First-principles data

[HSE06] CaAl2As2 [R-3m, rhombohedral]: theoretical lowest direct band-gap energy E_dir = 1.594 eV
[GW (G0W0@HSE06)] CTe2 [Pbcn], at 0.5 GPa: theoretical lowest direct band-gap energy E_dir = 1.830 eV